compound & space group & case & method & remark & result \\
\hline
Ti₃MoGe₂ & P2/m, no. 10 & - & DFT (PBEsol) & - & mean atomic volume 15.1 Å³ per atom \\
B₅P₃AsSb & R3m, no. 160 & - & r2SCAN+rVV10 & - & E_form -0.15 eV atom⁻¹ \\
SnPbC2Si8 & P1 & - & AM05 & doubtful: it includes the strain energy of another functional's geometry & E_form 0.31 eV atom⁻¹ \\
FrAu₂CuS₂ & C2/m, no. 12 & - & PBEsol+SOC & - & theoretical smallest valence-to-conduction band gap at the same k-point 1.631 eV \\
KScS₂ & P3̄m1, no. 164 & - & DFT (PBEsol) & - & low-frequency dielectric constant 14.6 \\
CsYIn2BrCl5 & P1 & - & HSE06 hybrid DFT & - & hole conductivity effective mass (directional harmonic mean) 2.288 mₑ; arithmetic mean of the Voigt and Reuss shear moduli 2.34 GPa; Young's modulus (Voigt–Reuss–Hill average) 6.30 GPa; largest normal-mode wavenumber at the simulation cell's Brillouin-zone center 250.0 cm⁻¹; mixing enthalpy with respect to R3 CsYIn₂Cl₆ and R3 CsYIn₂Br₆ -2.191 meV/atom; Poisson's ratio (Voigt–Reuss–Hill average) 0.346 \\
AgSn₂ & I4/mcm, no. 140 & at the lattice parameters of AgIn₂ & r2SCAN+SOC & - & theoretical bandgap energy 0.00 eV \\
Al₂BiSbO₈ & Cmmm, no. 65 & - & PBE0-1/3 & - & theoretical bandgap energy 3.63 eV \\
ZrTi₂Pd₃Zn₆ & Imm2, no. 44 & - & DFT (PBEsol) & - & theoretical bandgap energy 0.00 eV \\
In4SbPBi2 & I-4 & - & PET-MAD-S 1.6+D3(BJ) (machine-learned potential) & - & E_form -0.14 eV atom⁻¹ \\
IrPtCu2 & P4mm & on the lattice of IrNiCu2 & HSE06 hybrid DFT & - & theoretical bandgap energy 0.00 eV \\
BaLaAg₂Sb₂ & P3̄m1, no. 164 & - & PET-MAD-S 1.6 (machine-learned potential) & - & lowest zone-center optical phonon frequency (negative if imaginary) 36.86 cm⁻¹ \\